Calculated properties

When the band of the free O-H stretch of hydrogen-bonded OH2 bonded to Mg (one mode per cell) at the reacting site before the step Mg-O-H* + HfCl4 → Mg-O-HfCl3* + HCl (earlier: MgCp2 binds at O-H and loses Cp as CpH, then H2O replaces the grafted group's Cp with OH, releasing CpH) on low-cristobalite SiO2(101) (single-silanol coverage: 4.9 nm⁻²) (1.6 nm² surface cell) is calculated with PBEsol (remark: other bonds also changed, which the equation doesn't show), the average length of the bonds undergoing the stretching vibration is 0.970 Å.